Computed values

diamond cubic Si (space group Fd-3m), Ni on Si's site, charge -1, spin 1/2, about Cs symmetry, nucleus: Si with 4 Si at 2.35 to 2.36 Å, 3.85 Å from the atom with the most spin, mean of 2 alike by HSE06 (remark: not the lowest state that a search found; the ground state is unsure) -> spin density integrated over the atom's Voronoi cell 0.034 electrons, atomic s spin population ρs (PAW sphere) 0.003 electrons, p-projected spin magnetization within the atom's PAW sphere 0.009 electrons, d-orbital spin population in the atom's PAW sphere 0.002 electrons